{"formula": "WMoRe4C4", "sg": "P-6m2, #187", "xc": "r2SCAN meta-GGA", "ρ_calc [g/cm3]": 16.10, "formation energy with respect to competing phases [meV per atom]": 16, "E_coh [eV atom⁻¹]": 7.52, "total density of states (TDOS) at EF [per eV per atom]": 0.25}
{"formula": "Nb4P3N", "sg": "P6_3/mmc, #194", "xc": "r²SCAN+rVV10", "ρ_calc [g/cm3]": 6.84, "formation energy with respect to competing phases [meV per atom]": 97, "E_coh [eV atom⁻¹]": 6.42, "total density of states (TDOS) at EF [per eV per atom]": 0.22}
{"formula": "Mn2CoB", "sg": "C2/m", "xc": "r2SCAN meta-GGA", "ρ_calc [g/cm3]": 7.04, "formation energy with respect to competing phases [meV per atom]": 177, "E_coh [eV atom⁻¹]": 4.51, "total density of states (TDOS) at EF [per eV per atom]": 0.34}
{"formula": "MgCo4Ni8Zn3", "sg": "Pm-3m, #221", "xc": "r2SCAN meta-GGA", "ρ_calc [g/cm3]": 8.34, "E_coh [eV atom⁻¹]": 3.91, "total density of states (TDOS) at EF [per eV per atom]": 0.48}
{"formula": "Heusler Co2MnSi", "sg": "Fm-3m", "xc": "r2SCAN meta-GGA", "ρ_calc [g/cm3]": 7.67, "formation energy with respect to competing phases [meV per atom]": -123, "E_coh [eV atom⁻¹]": 4.81, "total density of states (TDOS) at EF [per eV per atom]": 0.28}
{"formula": "Fe2TcO5", "sg": "C2/c", "xc": "r²SCAN+U", "ρ_calc [g/cm3]": 5.60, "formation energy with respect to competing phases [meV per atom]": 19}
{"formula": "Sr4O3", "sg": "Cmmm", "xc": "r2SCAN meta-GGA", "ρ_calc [g/cm3]": 4.50, "formation energy with respect to competing phases [meV per atom]": 128, "E_coh [eV atom⁻¹]": 4.67}
{"formula": "strontium metaniobate (SrNb2O6)", "sg": "P4/mmm, #123", "xc": "r2SCAN meta-GGA", "ρ_calc [g/cm3]": 4.97, "E_coh [eV atom⁻¹]": 6.61, "measured": "SrNb2O6 (monoclinic, P21/c): density = 5.11 g/cm³ (298 K)"}